We ran r2SCAN with independent particles and HSE06's gap, at 589 nm on YAl7N8 in Cm and found that its optical birefringence at λ = 589 nm (provided ħω is below the direct bandgap) is 0.014 and its refractive index at 589 nm (for photon energies below the direct gap) is 2.13.